DFT results

Q: What does DFT (r2SCAN) give for cubic RuPtGaAl (F-43m)?
A: The N_4d(EF) of Ru in states/(eV·Ru atom) is 0.65, the N_5d(EF) of Pt in states/(eV·Pt atom) is 0.27, the N_4s(EF) of Ga in states/(eV·Ga atom) is 0.016, the N_4p(EF) of Ga in states/(eV·Ga atom) is 0.13 and the N_3p(EF) of Al in states/(eV·Al atom) is 0.12.

Task: estimate the DFT (r2SCAN) result for PtCu3 (Pm-3m).
Answer: N_5d(EF) of Pt in states/(eV·Pt atom) 0.28 and N_3d(EF) of Cu in states/(eV·Cu atom) 0.19

Q: What does DFT (r2SCAN) give for cubic LiRhIn2 (Fm-3m)?
A: The N_4d(EF) of Rh in states/(eV·Rh atom) is 0.52, the N_5s(EF) of In in states/(eV·In atom) is 0.045 and the N_5p(EF) of In in states/(eV·In atom) is 0.35.

Task: estimate the DFT (r2SCAN) result for Hf2Rh3Ir3 (Pmmm).
Answer: N_5d(EF) of Hf in states/(eV·Hf atom) 0.39, N_4d(EF) of Rh in states/(eV·Rh atom) 0.62 and N_5d(EF) of Ir in states/(eV·Ir atom) 0.74